DFT results

dissociation of adsorbed RuCl3 into adsorbed RuCl2 and Cl on the Al/Ru-terminated RuAl(110) surface | optB88-vdW//rev-vdW-DF2 (remark: this method puts whole depositions too far uphill) | surface reaction energy ΔE, each adsorbate in its own cell -0.47 eV
amorphous Ta2O5 with a surface OH density of 4.7 nm⁻², C atom (in C9H24N3Zr; bonded to 3 H and C; one of 3 alike) of the adsorbed product of the step O-H* + Zr(NEtMe)4 → O-Zr(NEtMe)3* + HNEtMe, coverage = 0.79/nm2 | HSE06 ΔSCF on r2SCAN+rVV10 geometries (remark: its lab check passed, but had no case like this; one small patch, and a learned potential made the glass; the surface is metastable, as it has a lower form; the product may have lower forms) | E_B(C 1s) (adsorbate-free surface E_vac = 0, calibrated to one experimental line) 289.41 eV
gaseous CH3C(CH3)NCHCH2, 10 Pa in 100 Pa N2 | unimolecular rate theory on ωB97M(2)//PBE0-D3(BJ) (remark: the same calculation in ωB97M-V missed its lab check on main-group rates; faster routes may be missing) | log10 of an upper bound on the total one-step unimolecular decomposition rate in s⁻¹ at 100 °C -32.5 | log10 of an upper bound on the total one-step unimolecular decomposition rate in s⁻¹ at 200 °C -21.5 | log10 of an upper bound on the total one-step unimolecular decomposition rate in s⁻¹ at 300 °C -14.3 | log10 of an upper bound on the total one-step unimolecular decomposition rate in s⁻¹ at 400 °C -9.3 | temperature giving an upper bound of 0.01 s⁻¹ on the total first-order rate constant for one-step unimolecular decomposition 625 °C
adsorbate-free GaN(11-20), reaction AsH3(g) → AsH2* + H* (dissociative adsorption; AsH2 goes to the Ga atom and H to the N atom) at two bonded surface atoms (bare Ga and bare N), in-plane supercell area of 1.14 nm² | r2SCAN+rVV10 | d(As–Ga) of the new bond in the product 2.42 Å | d(H–N) of the new bond in the product 1.02 Å
amorphous SiO2 on monolayer MoS2, O atom (bonded to 3 Si at 1.76 to 1.78 Å; 5.0 Å from the defect's centre; 5.9 Å into the amorphous SiO2 from the interface) at an O vacancy (charge +2; 2.7 Å into the amorphous SiO2 from the interface) in a stack | HSE06 ΔSCF on HSE06+D3(BJ) geometries (remark: atoms' shifts narrowly missed their lab check; one small model of the interface; atoms move off their sites; not converged with the cell's size) | E_B(O 1s, with defect) − E_B(O 1s, same atom without defect) 3.45 eV
the aqueous oxidation of the Si-Si bond of SiH(SiH3)F-SiH3 (a cluster model of silicon) by H2O2 with HCl, 3 further explicit waters, etchant at 1 mol/L, its parts already together, multistep oxidation | LC-ωPBE-D3(BJ)/SMD//B3LYP-D4 (remark: this method missed its lab check) | Gibbs free energy barrier at 25 °C (largest rise from the reactants or any preceding minimum) 114.3 kJ mol⁻¹ | log10 of the pseudo-first-order Eyring rate constant per bond in s⁻¹ at 25 °C and 1 mol/L preassociated etchant -7.2
β-Si3N4(0001) slab with 6.0 NH2 and 6.0 NH surface sites per nm², reaction N-H* + N-Ta(NMe2)4* → (N)2Ta(NMe2)3* + HNMe2 (later ligand exchange; following N-H* + Ta(NMe2)5 → N-Ta(NMe2)4* + HNMe2; the grafted Ta is bonded to one NH of the surface), in-plane supercell area of 1.50 nm² | HSE06-D3(BJ)//r2SCAN+rVV10 (remark: may be largely strain) | calculated post-reaction bandgap of the thin slab with surface states included and any volatile product desorbed 3.64 eV | energy of the slab's highest occupied state with respect to vacuum after reaction and desorption of any gaseous byproduct -4.81 eV | post-reaction slab LUMO (vs. vacuum, any volatile product removed) -1.18 eV
additional C atom in a-WN, in one cell, at the highest saddle of the easiest endless path, with nearby atoms N 1.37, W 2.01, W 2.02, W 2.32 Å away | r2SCAN (remark: a learned potential made the glass) | QTAIM charge on C -0.35 e | C partial volume (approx.) 9.5 Å³ | maximum atomic displacement in the host (occurring for N) 0.57 Å